Calculated properties

La2Ru2CGe2 (#12) / HSE06 / DOS within ~0.4 eV of EF: 0.355 states/eV per atom
SrPd4Al8 (C2/m), neutral Al vacancy (10-fold site), 26-atom cell, from the pure elements / mBEEF (remark: doubtful: it includes the strain energy of another functional's geometry) / energy of formation: 1.9 eV
W2AlInO8 (#15) / r2SCAN / DOS within ~0.4 eV of EF: 0.401 states/eV per atom / WAlO4–WInO4 mixing energy (I41/a endmembers as reference): 22.37 meV/atom
Ti2RhS4 (#12), (001) facet, 10.4 Å slab / r2SCAN / DOS within ~0.2 eV of EF: 0.523 states/eV per atom
Zr4Sb2AsP (#164), neutral vacant As site (VAs), 32-site supercell / HSE06 / DOS within ~0.4 eV of EF: 0.378 states/eV per atom
Ba3Zn4Ge2 (C2/m), neutral B interstitial, 27-atom cell / r2SCAN / DOS within ~0.4 eV of EF: 0.498 states/eV per atom
RbKSn2Bi2 (#156), neutral Bi self-interstitial (Bi_i), 24-atom supercell, referenced to the pure elements / PBEsol / energy of formation: 1.1 eV
AuAsS4 (#2), Bi replacing S (BiS) (site 1 of 4), site fraction 1/24 / HSE06+D3(BJ) / calculated maximum gap around the Fermi energy: 1.291 eV / calculated HOMO-LUMO gap: 0.000 eV